First-principles data

When SrLiSbTe₃ (space group #11) is calculated with GGA-PBEsol, the volume is 30.8 Å³ per atom.